First-principles data

amorphous In-Zn oxide (In:Zn = 2:1), In atom (bonded to 5 O; to 6 O without the defect; 3.78 Å from the defect) at an O vacancy holding one H (charge -1; as H on metal; the missing O was bonded to 3 In; nearest metals In at 2.0 Å, In at 2.0 Å, In at 2.2 Å, In at 3.3 Å and In at 3.8 Å)
functional: HSE06 on r²SCAN geometries
remark: such values missed their lab check, which had only other elements; a learned potential made the glass; the structure isn't a minimum in HSE06; it may ionize in a larger cell; metals trap two of the electrons, and in HSE06 such forms are almost never as stable as charge +1; includes a lasting rearrangement of the glass
quadrupole coupling C_Q of ¹¹⁵In: -331 MHz